Computed values

the reaction AlCpI* → AlI* + (Cp)* on Al-terminated NiAl(100) was studied in harmonic transition-state theory on r2SCAN+rVV10//rev-vdW-DF2 (remark: the same calculation in rev-vdW-DF2 missed its lab check on barriers; an adsorbate's ring lies on the surface, and has nearly left its metal; the barrier may be far too high, as the path may not begin at the reactant's lowest pose; further bonds break past the saddle), where its log10 of the forward rate constant in s⁻¹ at 200 °C equals 5.9, its log10 of the forward rate constant in s⁻¹ at 300 °C equals 7.2 and its log10 of the forward rate constant in s⁻¹ at 400 °C equals 8.1.
Within harmonic transition-state theory on RPBE//rev-vdW-DF2, the reaction Rh(cod)* → Rh(cyclo[CH2CH2CHCHCH2CHCHCH])* + H* on Rh(100) (cod: 1,5-cyclooctadiene) is found to have a log10 of the forward rate constant in s⁻¹ at 200 °C of 0.6, a log10 of the forward rate constant in s⁻¹ at 300 °C of 2.6, a log10 of the forward rate constant in s⁻¹ at 400 °C of 4.1 and a log10(k_rev/s⁻¹) at 300 °C, per site at unit coverages of 7.0.
the reaction HfH(NH2)CpCl* → HfH(NH2)(Cp)* + Cl* on Hf/N-terminated HfN(100) was studied in harmonic transition-state theory on RPBE//rev-vdW-DF2, where its log10 of the forward rate constant in s⁻¹ at 200 °C equals 9.0, its log10 of the forward rate constant in s⁻¹ at 300 °C equals 9.6, its log10 of the forward rate constant in s⁻¹ at 400 °C equals 10.1 and its log10(k_rev/s⁻¹) at 300 °C, per site at unit coverages equals 8.7.
the Ru(acac)2(CO)2* → Ru(acac)(CO)2* + acac* step on Ru(0001) with 7.5 O per 100 Å² preadsorbed (1.59 nm² cell, acac: acetylacetonate) was studied in harmonic transition-state theory on rev-vdW-DF2 (remark: this method missed its lab check on clean surfaces' barriers; only an estimate, as no saddle converged; may be too fast, as any rise to the separated fragments isn't counted), where its log10 of the forward rate constant in s⁻¹ at 200 °C equals 4.6, its log10 of the forward rate constant in s⁻¹ at 300 °C equals 6.2 and its log10 of the forward rate constant in s⁻¹ at 400 °C equals 7.4.
the reaction CuI* + Al* → AlI* + Cu* on Al/Cu-terminated η2-CuAl(001) (axes b < c < a) was studied in harmonic transition-state theory on r2SCAN+rVV10//rev-vdW-DF2 (remark: the same calculation in rev-vdW-DF2 missed its lab check on barriers), where its lg(kf/s⁻¹) at 200 °C, site-normalised, unit coverages equals 4.0, its lg(kf/s⁻¹) at 300 °C, site-normalised, unit coverages equals 5.5, its lg(kf/s⁻¹) at 400 °C, site-normalised, unit coverages equals 6.5 and its log10(k_rev/s⁻¹) at 300 °C, per site at unit coverages equals 10.5.
the reaction NH3* + I* → NH2* + HI* on the W(110) surface was studied in harmonic transition-state theory on optB88-vdW//rev-vdW-DF2 (remark: the same calculation in rev-vdW-DF2 missed its lab check on barriers; a lower path, on which other bonds change too, may exist), where its lg(kf/s⁻¹) at 200 °C, site-normalised, unit coverages equals -7.7, its lg(kf/s⁻¹) at 300 °C, site-normalised, unit coverages equals -4.2, its lg(kf/s⁻¹) at 400 °C, site-normalised, unit coverages equals -1.6 and its log10(k_rev/s⁻¹) at 300 °C, per site at unit coverages equals 8.5.
Within harmonic transition-state theory on r2SCAN+rVV10//rev-vdW-DF2, SiH4* scission to SiH3* + H* over Ni-terminated δ-phase Ni2Si (100) (lattice axes b < a < c) carrying 2.9 preadsorbed PF3 per nm² (simulation cell of 1.05 nm² in the surface plane) (remark: the same calculation in rev-vdW-DF2 missed its lab check on clean surfaces' barriers) is found to have a log10 of the forward rate constant in s⁻¹ at 200 °C of 13.0, a log10 of the forward rate constant in s⁻¹ at 300 °C of 13.1, a log10 of the forward rate constant in s⁻¹ at 400 °C of 13.1 and a log₁₀ of the reaction probability per gas-surface collision at 300 °C, without blocking by the layer of 0.0.
Within harmonic transition-state theory on rev-vdW-DF2, dissociation of adsorbed Si2H6 into SiH3SiH2* and H* on Si-terminated WSi2(112) (tetragonal phase) bearing 9.6 CO per nm² (simulation cell of 1.24 nm² in the surface plane) (remark: this method missed its lab check on clean surfaces' barriers; the surface itself rearranges; the layer rearranges into a lower form than its reference; an adsorbed state may be short-lived; the layer has a lower arrangement that the search missed; counts from the reactant's rearranged layer; the search may have missed a lower arrangement of the layer; may include a further rebuilding of the surface; the layer is metastable) is found to have a log10 of the forward rate constant in s⁻¹ at 200 °C of -6.2, a log10 of the forward rate constant in s⁻¹ at 300 °C of -3.0 and a log10 of the forward rate constant in s⁻¹ at 400 °C of -0.7.
Within harmonic transition-state theory on optB88-vdW//rev-vdW-DF2, AlFI2* → AlFI* + I* on the Al-terminated Ni2Al3(10-11) surface (remark: the same calculation in rev-vdW-DF2 missed its lab check on barriers) is found to have a log10 of the forward rate constant in s⁻¹ at 200 °C of 8.5, a log10 of the forward rate constant in s⁻¹ at 300 °C of 9.1, a log10 of the forward rate constant in s⁻¹ at 400 °C of 9.6, a log10(k_rev/s⁻¹) at 300 °C, per site at unit coverages of 8.3 and a log10 of the probability of reaction per surface impingement from the gas at 300 °C of 0.0.
the reaction Mo((CH3)3CN)2Cl2* → Mo((CH3)3CN)2Cl* + Cl* on Mo(110) precovered with 3.4 C2H5 per nm² (simulation cell of 1.75 nm² in the surface plane) was studied in harmonic transition-state theory on rev-vdW-DF2 (remark: this method missed its lab check on clean surfaces' barriers; it may split as it lands; the saddle has no imaginary mode on a rigid slab; may be too fast, as any rise to the separated fragments isn't counted), where its log10 of the forward rate constant in s⁻¹ at 200 °C equals 11.2, its log10 of the forward rate constant in s⁻¹ at 300 °C equals 11.4 and its log10 of the forward rate constant in s⁻¹ at 400 °C equals 11.6.
Within harmonic transition-state theory on optB88-vdW//rev-vdW-DF2, the reaction O2* → 2 O* on Ir(211) precovered with 1.6 (MeCp) per nm² (1.82 nm² cell) (remark: the same calculation in rev-vdW-DF2 missed its lab check on clean surfaces' barriers; an adsorbed state may be short-lived; no saddle was found on the path) is found to have a log10 of the forward rate constant in s⁻¹ at 200 °C of 12.9, a log10 of the forward rate constant in s⁻¹ at 300 °C of 13.0 and a log10 of the forward rate constant in s⁻¹ at 400 °C of 13.0.
the reaction Si3H8* → SiH3SiH2* + SiH3* on Si-terminated PtSi(011) (axes b < a < c) precovered with 3.8 CH2CHCH2 per nm² (simulation cell of 1.58 nm² in the surface plane) was studied in harmonic transition-state theory on rev-vdW-DF2 (remark: this method missed its lab check on clean surfaces' barriers; the layer rearranges into a higher form than its reference, and a lower one may exist; a lower path, on which other bonds change too, may exist), where its log10 of the forward rate constant in s⁻¹ at 200 °C equals -11.7, its log10 of the forward rate constant in s⁻¹ at 300 °C equals -7.6, its log10 of the forward rate constant in s⁻¹ at 400 °C equals -4.7, its log10(k_rev/s⁻¹) at 300 °C, per site at unit coverages equals -13.2 and its log₁₀ of the reaction probability per gas-surface collision at 300 °C, without blocking by the layer equals -20.4.
Within harmonic transition-state theory on rev-vdW-DF2, the reaction NiCl2* + SiH3* → NiCl* + SiH3Cl* on Ni/Si-terminated NiSi(010) (axes b < a < c) (remark: this method missed its lab check on barriers; a pose with a barely broken bond is lower) is found to have a lg(kf/s⁻¹) at 200 °C, site-normalised, unit coverages of 8.1, a lg(kf/s⁻¹) at 300 °C, site-normalised, unit coverages of 8.7 and a lg(kf/s⁻¹) at 400 °C, site-normalised, unit coverages of 9.2.
the reaction HI* + O* → OH* + I* on Sc/Si-terminated ScSi(010) (axes c < a < b) was studied in harmonic transition-state theory on rev-vdW-DF2 (remark: this method missed its lab check on barriers), where its lg(kf/s⁻¹) at 200 °C, site-normalised, unit coverages equals 12.4, its lg(kf/s⁻¹) at 300 °C, site-normalised, unit coverages equals 12.4, its lg(kf/s⁻¹) at 400 °C, site-normalised, unit coverages equals 12.3 and its log10(k_rev/s⁻¹) at 300 °C, per site at unit coverages equals -6.2.
Within harmonic transition-state theory on r2SCAN+rVV10//rev-vdW-DF2, the surface reaction SiCl2_ad → SiCl_ad + Cl_ad on Si-terminated Mo3Si(110) in the presence of 11.8 coadsorbed O per nm² (simulation cell of 1.35 nm² in the surface plane) (remark: the same calculation in rev-vdW-DF2 missed its lab check on clean surfaces' barriers; the surface itself rearranges; the layer rearranges into a higher form than its reference, and a lower one may exist; the layer has a lower arrangement that the search missed; the saddle has no imaginary mode on a rigid slab) is found to have a log10 of the forward rate constant in s⁻¹ at 200 °C of 6.3, a log10 of the forward rate constant in s⁻¹ at 300 °C of 7.3 and a log10 of the forward rate constant in s⁻¹ at 400 °C of 8.1.
the surface reaction Si3H8_ad → SiH3SiH2SiH2_ad + H_ad on Si-terminated NbSi2(10-12) in the presence of 16.3 coadsorbed F per nm² (simulation cell of 1.53 nm² in the surface plane) was studied in harmonic transition-state theory on rev-vdW-DF2 (remark: this method missed its lab check on clean surfaces' barriers; the surface itself rearranges; the layer rearranges into a lower form than its reference; it may split as it lands; the layer has a lower arrangement that the search missed; the barrier may be far too high, as the path may not begin at the reactant's lowest pose; counts from the reactant's rearranged layer; the top may be too high, as its layer is in a higher form than the reactant's; may include a further rebuilding of the surface), where its log10 of the forward rate constant in s⁻¹ at 200 °C equals -9.8, its log10 of the forward rate constant in s⁻¹ at 300 °C equals -5.8 and its log10 of the forward rate constant in s⁻¹ at 400 °C equals -3.0.
Within harmonic transition-state theory on rev-vdW-DF2, the reaction Cu(hfac)(cod)* → Cu(hfac)* + cod* on Al-terminated θ-CuAl2(001) precovered with 1.6 CH3CH(CH2)CH3 per nm² (1.83 nm² cell, cod: 1,5-cyclooctadiene, hfac: hexafluoroacetylacetonate) (remark: this method missed its lab check on clean surfaces' barriers; the surface itself rearranges; an adsorbed state may be short-lived; it may split as it lands; the layer has a lower arrangement that the search missed; the saddle has no imaginary mode on a rigid slab; the layer rearranges into a lower form than its reference; may be too fast, as any rise to the separated fragments isn't counted; further bonds break past the saddle) is found to have a log10 of the forward rate constant in s⁻¹ at 200 °C of 1.7, a log10 of the forward rate constant in s⁻¹ at 300 °C of 3.7 and a log10 of the forward rate constant in s⁻¹ at 400 °C of 5.2.
the reaction Pt(MeCp)(CH3)3* → Pt(cyclo[C(CH2)CHCHCHCH])(CH3)3* + H* on Pt(111) was studied in harmonic transition-state theory on r2SCAN+rVV10//rev-vdW-DF2 (remark: the same calculation in rev-vdW-DF2 missed its lab check on barriers), where its log10 of the forward rate constant in s⁻¹ at 200 °C equals 5.5, its log10 of the forward rate constant in s⁻¹ at 300 °C equals 6.9, its log10 of the forward rate constant in s⁻¹ at 400 °C equals 7.9 and its log10 of the probability of reaction per surface impingement from the gas at 300 °C equals 0.0.
the reaction TiCp2* → Ti(cyclo[CCHCHCHCH])(Cp)* + H* on Si-terminated TiSi(210) (axes b < c < a) was studied in harmonic transition-state theory on optB88-vdW//rev-vdW-DF2 (remark: the same calculation in rev-vdW-DF2 missed its lab check on barriers; the surface itself rearranges), where its log10 of the forward rate constant in s⁻¹ at 200 °C equals 9.1, its log10 of the forward rate constant in s⁻¹ at 300 °C equals 10.0 and its log10 of the forward rate constant in s⁻¹ at 400 °C equals 10.6.
Within harmonic transition-state theory on optB88-vdW//rev-vdW-DF2, the reaction SiH4* + Cl* → SiH3* + HCl* on Si-terminated TaSi2(10-12) precovered with 9.2 Cl per nm² (1.53 nm² cell) (remark: the same calculation in rev-vdW-DF2 missed its lab check on clean surfaces' barriers; the surface itself rearranges; an adsorbed state may be short-lived; the layer rearranges into a higher form than its reference, and a lower one may exist; the layer has a lower arrangement that the search missed; the barrier may be too high, as the path starts above the reactants' lowest state; may include a further rebuilding of the surface; the layer is metastable; only an estimate, as no saddle converged) is found to have a lg(kf/s⁻¹) at 200 °C, site-normalised, unit coverages of -31.4, a lg(kf/s⁻¹) at 300 °C, site-normalised, unit coverages of -24.2 and a lg(kf/s⁻¹) at 400 °C, site-normalised, unit coverages of -19.1.
Within harmonic transition-state theory on RPBE//rev-vdW-DF2, the reaction Ti(N(CH3)2)2Cl2* = Ti(N(CH3)2)Cl2* + N(CH3)2* on the Ti5Si3(0001) surface terminated by Si/Ti (remark: the program warned about an electronic state; the barrier may be far too high, as the path may not begin at the reactant's lowest pose; it probably has a faster way to split) is found to have a log10 of the forward rate constant in s⁻¹ at 200 °C of 6.6, a log10 of the forward rate constant in s⁻¹ at 300 °C of 7.7, a log10 of the forward rate constant in s⁻¹ at 400 °C of 8.5, a log10(k_rev/s⁻¹) at 300 °C, per site at unit coverages of 0.0 and a log10 of the probability of reaction per surface impingement from the gas at 300 °C of -3.6.
Within harmonic transition-state theory on optB88-vdW//rev-vdW-DF2, the reaction Ru(Me-amd)2(CO)2* → Ru(CH3NC(CH3)NCH2)(Me-amd)(CO)2* + H* on Al-terminated RuAl(100) precovered with 1.9 Me-amd per nm² (1.61 nm² cell, Me-amd: N,N'-dimethylacetamidinate) (remark: the same calculation in rev-vdW-DF2 missed its lab check on clean surfaces' barriers; may be too fast, as any rise to the separated fragments isn't counted) is found to have a log10 of the forward rate constant in s⁻¹ at 200 °C of -0.1, a log10 of the forward rate constant in s⁻¹ at 300 °C of 2.3 and a log10 of the forward rate constant in s⁻¹ at 400 °C of 3.9.
Within harmonic transition-state theory on optB88-vdW//rev-vdW-DF2, the reaction Co(Me-amd)2* → Co(CH3NC(CH2)NCH3)(Me-amd)* + H* on Si-terminated CoSi2(111) precovered with 2.0 Me-amd per nm² (1.49 nm² cell, Me-amd: N,N'-dimethylacetamidinate) (remark: the same calculation in rev-vdW-DF2 missed its lab check on clean surfaces' barriers; the layer rearranges into a higher form than its reference, and a lower one may exist; may be too fast, as any rise to the separated fragments isn't counted) is found to have a log10 of the forward rate constant in s⁻¹ at 200 °C of 6.9, a log10 of the forward rate constant in s⁻¹ at 300 °C of 8.0, a log10 of the forward rate constant in s⁻¹ at 400 °C of 8.7 and a log₁₀ of the reaction probability per gas-surface collision at 300 °C, without blocking by the layer of 0.0.
Within harmonic transition-state theory on optB88-vdW//rev-vdW-DF2, H abstraction from adsorbed AlH2Cp, giving adsorbed AlHCp and adsorbed H, on Al/Rh-terminated RhAl(110) (remark: the same calculation in rev-vdW-DF2 missed its lab check on barriers; an adsorbate's ring lies on the surface, and has nearly left its metal) is found to have a log10 of the forward rate constant in s⁻¹ at 200 °C of 12.6, a log10 of the forward rate constant in s⁻¹ at 300 °C of 12.7, a log10 of the forward rate constant in s⁻¹ at 400 °C of 12.8 and a log10(k_rev/s⁻¹) at 300 °C, per site at unit coverages of 12.6.
Within harmonic transition-state theory on RPBE//rev-vdW-DF2, the reaction Si2H6* → 2 SiH3* on Si-terminated tetragonal MoSi2(112) precovered with 2.4 (CH3)3CN per nm² (1.65 nm² cell) (remark: the reactant is unbound in this method, so this means little) is found to have a log10 of the forward rate constant in s⁻¹ at 200 °C of -12.6, a log10 of the forward rate constant in s⁻¹ at 300 °C of -8.6 and a log10 of the forward rate constant in s⁻¹ at 400 °C of -5.7.
the reaction Zr(CH3)(Cp)* → Zr(CH3)* + (Cp)* on Al-terminated D023-ZrAl3(110) was studied in harmonic transition-state theory on r2SCAN+rVV10//rev-vdW-DF2 (remark: the same calculation in rev-vdW-DF2 missed its lab check on barriers), where its log10 of the forward rate constant in s⁻¹ at 200 °C equals -13.0, its log10 of the forward rate constant in s⁻¹ at 300 °C equals -8.2, its log10 of the forward rate constant in s⁻¹ at 400 °C equals -4.9 and its log10(k_rev/s⁻¹) at 300 °C, per site at unit coverages equals 3.2.
Within harmonic transition-state theory on r2SCAN+rVV10//rev-vdW-DF2, the reaction Hf(CH3O)(MeCp)(CH3)* → Hf(MeCp)(CH3)* + CH3O* on Si-terminated HfSi(210) (axes b < c < a) (remark: the same calculation in rev-vdW-DF2 missed its lab check on barriers) is found to have a log10 of the forward rate constant in s⁻¹ at 200 °C of -2.2, a log10 of the forward rate constant in s⁻¹ at 300 °C of 0.4, a log10 of the forward rate constant in s⁻¹ at 400 °C of 2.3 and a log10(k_rev/s⁻¹) at 300 °C, per site at unit coverages of 5.4.
Within harmonic transition-state theory on optB88-vdW//rev-vdW-DF2, the step in which adsorbed Ti(CH3)Cl3 and adsorbed AlCl2 react to give adsorbed Ti(CH3)Cl2 and adsorbed AlCl3 on Al-terminated Al3Ti(110) (remark: the same calculation in rev-vdW-DF2 missed its lab check on barriers) is found to have a lg(kf/s⁻¹) at 200 °C, site-normalised, unit coverages of 8.8, a lg(kf/s⁻¹) at 300 °C, site-normalised, unit coverages of 9.5, a lg(kf/s⁻¹) at 400 °C, site-normalised, unit coverages of 9.9 and a log10(k_rev/s⁻¹) at 300 °C, per site at unit coverages of 10.7.
SiH3N(CH3)2* dissociating into SiH2N(CH3)2* and H* on Ru/Si-terminated RuSi (CsCl type) (110) precovered with 6.2 CO per square nanometre (simulation cell of 0.97 nm² in the surface plane) was studied in harmonic transition-state theory on RPBE//rev-vdW-DF2 (remark: the surface itself rearranges; an adsorbed state may be short-lived; may be too fast, as any rise to the separated fragments isn't counted; the reactant is unbound in this method, so this means little), where its log10 of the forward rate constant in s⁻¹ at 200 °C equals 6.9, its log10 of the forward rate constant in s⁻¹ at 300 °C equals 8.0 and its log10 of the forward rate constant in s⁻¹ at 400 °C equals 8.8.
Within harmonic transition-state theory on r2SCAN+rVV10//rev-vdW-DF2, decomposition of SiH2Cl2* to SiHCl2* + H* on Co/Si-terminated CoSi(100) preloaded with 1.9 (EtCp)/nm² (simulation cell of 1.56 nm² in the surface plane) (remark: the same calculation in rev-vdW-DF2 missed its lab check on clean surfaces' barriers; it may split as it lands; the slab's lower magnetic state isn't used) is found to have a log10 of the forward rate constant in s⁻¹ at 200 °C of 10.9, a log10 of the forward rate constant in s⁻¹ at 300 °C of 11.4 and a log10 of the forward rate constant in s⁻¹ at 400 °C of 11.7.
the surface step Zn(C2H5)(acac)* → Zn(C2H5)* + acac* on the Co(0001) surface (acac: acetylacetonate) was studied in harmonic transition-state theory on RPBE//rev-vdW-DF2 (remark: a bond is so stretched that an adsorbate may be little more than its pieces; the path may not begin at the reactant's pose; no saddle, as the path falls straight to the products; the reactant is unbound in this method, so this means little), where its log10 of the forward rate constant in s⁻¹ at 200 °C equals 12.2, its log10 of the forward rate constant in s⁻¹ at 300 °C equals 12.2 and its log10 of the forward rate constant in s⁻¹ at 400 °C equals 12.2.